DFT results

## BiF3 (bismuth trifluoride) (space group Cmcm), (110) face, 13.7 Å thick film
r²SCAN results
average nearest-neighbor distance ⟨dNN⟩: 2.194 Å
separation of the film's two opposite outermost atomic planes: 13.10 Å
shortest interatomic contact: 2.132 Å

## yttrium vanadium nitride (YVN2) (space group P63/mmc), (11-20) face, 7.7 Å thick film
r²SCAN results
remark: doubtful
average nearest-neighbor distance ⟨dNN⟩: 2.061 Å
separation of the film's two opposite outermost atomic planes: 6.661 Å
shortest interatomic contact: 1.869 Å

## ZrNi2Sn intermetallic (space group Fm-3m), (110) face, 8.8 Å thick film
r²SCAN results
average nearest-neighbor distance ⟨dNN⟩: 2.603 Å
separation of the film's two opposite outermost atomic planes: 6.950 Å
shortest interatomic contact: 2.581 Å

## (100) mixed-valence perovskite CsAuBr3 surface, 3.8 Å thick film
r²SCAN results
average nearest-neighbor distance ⟨dNN⟩: 2.695 Å
separation of the film's two opposite outermost atomic planes: 3.473 Å
shortest interatomic contact: 2.392 Å